First-principles data

At the PET-MAD, by classical dynamics level, HfGeO4 (I41/a, tetragonal) (element: O, temperature: 1200, vacancies: 2) shows an activation energy of oxygen self-diffusion with 2% vacancies on the oxygen sublattice from molecular dynamics with a universal machine-learning interatomic potential of 0.67 eV.